Computed values

Task: estimate the r2SCAN+rVV10 result for Ba4PCl5 (space group Immm).
Answer: enthalpy of formation -2.56 eV/atom

Q: What does r2SCAN+rVV10 give for Tl₄GeBr₆ (space group P4/mnc)?
A: The mean atomic volume is 31.1 Å^3/atom.